First-principles data

Calculations on the Hg_Hf defect in monoclinic hafnia (lowest-energy configuration for each charge state) with HSE06 (remark: not checked against measurements) yield a ΔEf (q = 0) at a hydrostatic volume change ΔV/V0 = -1.5% of 186 meV, a ΔEf (q = 0) at a hydrostatic volume change ΔV/V0 = +1.5% of -182 meV, a ΔE_form (-2% biaxial strain, (001) plane, q = 0) of 408 meV, a ΔE_form (+2% biaxial strain, (001) plane, q = 0) of -465 meV, a ΔE^f (q = 0, σ ∥ [100], ε = -1%) of 94 meV and a ΔE^f (q = 0, σ ∥ [100], ε = +1%) of -98 meV.
With HSE06, we obtain for interstitial C next to interstitial N in diamond cubic Si [Fd-3m] (in its lowest form at each charge) a ΔEf (q = 0) at a hydrostatic volume change ΔV/V0 = -1.5% of 157 meV, a ΔEf (q = 0) at a hydrostatic volume change ΔV/V0 = +1.5% of -151 meV, a strain-induced change in formation energy of the defect in charge state 0, most favourable orientation, (001) biaxial strain of -2% of -106 meV, a strain-induced change in formation energy of the defect in charge state 0, most favourable orientation, (001) biaxial strain of +2% of -436 meV, a formation enthalpy change of the defect in charge state 0 with uniaxial loading along [110] to -1% strain, preferred orientation of -40 meV and a formation enthalpy change of the defect in charge state 0 with uniaxial loading along [110] to +1% strain, preferred orientation of -172 meV.
Calculations on the Cl_C defect in 4H-silicon carbide (lowest-energy configuration for each charge state) with HSE06 (remark: not checked against measurements) yield a shift of the defect formation energy on -1.5% hydrostatic volume change, q = +2, Fermi level pinned at the valence band maximum of 244 meV, a shift of the defect formation energy on +1.5% hydrostatic volume change, q = +2, Fermi level pinned at the valence band maximum of -241 meV, a formation energy at -2% (001) biaxial strain relative to the unstrained crystal, charge state +2, Fermi level at the valence band maximum of 761 meV, a formation energy at +2% (001) biaxial strain relative to the unstrained crystal, charge state +2, Fermi level at the valence band maximum of -444 meV, a strain-induced shift in formation energy for the lowest-energy defect orientation, uniaxial stress along [100], -1% strain, q = +2, EF = E_VBM of 240 meV and a strain-induced shift in formation energy for the lowest-energy defect orientation, uniaxial stress along [100], +1% strain, q = +2, EF = E_VBM of -61 meV.